First-principles data

RbPdCrF6 (space group F-43m) | PBE+U | electronic permittivity: 3.15 | lowest optical vibration at Γ: 69 cm⁻¹ | highest vibration at Γ, with the longitudinal shift: 552 cm⁻¹
vanadium dioxyfluoride (space group P2_1/c) | r2SCAN | electronic permittivity: 4.45
TaBO4 (space group I41/amd) | r2SCAN | electronic permittivity: 4.78 | lowest optical vibration at Γ: 162 cm⁻¹ | highest vibration at Γ, with the longitudinal shift: 1164 cm⁻¹